Calculated properties

DFT-r2SCAN gives a (100) film of Pt5Ag6 (about 9 Å thick ({211} on the underlying cubic axes), with Ni for the outermost Pt) a density of states within about 0.2 eV of the Fermi level of 0.666 states/eV per atom, a spin polarisation near the Fermi level of -43.06 % and a largest spin moment on one atom of 0.960 μB.
optB88-vdW gives an Au-on-Mo substitution (Au_Mo) (site 2 of 2) in hexagonal MoN (P63/mmc, #194) (1-in-16 replacement) a density of states within about 0.4 eV of the Fermi level of 0.445 states/eV per atom.
v2-sregTM predicts that the tetragonal MgYSc (100) surface (P4/nmm, #129) (t_film = 5.0 Å) has a density of states within about 0.2 eV of the Fermi level of 1.734 states/eV per atom.
DFT-PBEsol gives monoclinic ordered Zn0.75Hg0.25S0.5Se0.5 (C2, #5) a density of 5.789 g/cm³, a mean distance to the nearest neighbour of 2.382 Å, a lattice constant a of 12.51 Å, a lattice constant b of 5.626 Å, a lattice constant c of 5.630 Å and a β of the conventional cell of 116.4 °.
HSE03 predicts that the hexagonal Fe3As (0001) surface (P63/mmc, #194) (t_film = 4.2 Å) has a calculated band gap of 0.0 eV.
DFT-HSE06 gives neutral C at an interstitial site (C_i) in triclinic HfNiZn11 (P-1, #2) (pure-element reservoirs, 26-atom supercell) (remark: doubtful: it includes the strain energy of another functional's geometry) a formation energy of 2.0 eV.
DFT-PBEsol predicts that monoclinic MnIr5 (P2/m, #10) has a mean distance from Ir to its 12 nearest neighbours of 2.686 Å.
DFT-HSE06 gives a S-on-O substitution (S_O) (site 1 of 4) in monoclinic AlNbO4 (1-in-32 replacement) a lattice constant a of 12.42 Å, a lattice constant b of 3.751 Å, a lattice constant c of 6.483 Å, a mean distance from the doped site to its 2 nearest neighbours of 2.194 Å and a change in volume per atom of 2.515 %.